Computed values

| Formula | Symmetry | Case | Method | Remark | Result |
|---|---|---|---|---|---|
| Hg1 Pb3 Se2 Te2 | R-3m | - | HSE03 | - | theoretical bandgap 0.55 eV |
| Ba4Se3Te | Pmmm | - | optB88-vdW | - | directional harmonic mean hole mass ⟨1/mh*⟩⁻¹ 0.460 m_0 |
| Mg1 Pt2 Sc1 Y1 | I-4m2 | +0.5% biaxial strain parallel to (001) | GGA-PBEsol | - | cell volume per atom 20.4 Å^3/atom |
| Al1 In1 Se3 Sr1 Te1 | Aem2 | - | GGA-PBEsol | - | orientationally averaged electronic relative permittivity εr,∞ 7.224; zero-frequency electronic refractive index (directional average) 2.688 |
| Ti2HfRh3 | P4/mmm | on the lattice of Ti2NbRh3 | GGA-PBEsol | - | product of resistivity and electron mean free path along the c direction 13.15 10⁻¹⁶ Ω m² |
| Cl1 F1 Pt1 Te1 | P-1 | - | rVV10 | - | formation energy from the elements -0.98 eV/atom |
| Cd1 Cu2 S4 Ti1 | I-42m | -0.5% axial strain in the [100] direction | GGA-PBEsol | doubtful | orientationally averaged electronic relative permittivity εr,∞ 11.17; zero-frequency electronic refractive index (directional average) 3.343 |
| Ba1 Rb2 S4 Th1 | P2/m | - | GGA-PBEsol | - | formation energy from the elements -1.81 eV/atom |
| InGa2Al3As6 | P3m1 | +4.5% biaxial strain in the (0001) plane | HSE | - | lowest zone-center optical phonon frequency (negative if imaginary) 36.92 cm⁻¹ |
| Ca1 O6 V2 | C2/m | - | MVS | - | theoretical bandgap 3.22 eV |
| Ca4ZnO5 | I4 | - | r²SCAN | - | formation energy from the elements -2.84 eV/atom |
| Br6 H1 Os1 | C2/m | - | mBEEF | - | total magnetic moment per atom 0.00 μB/atom |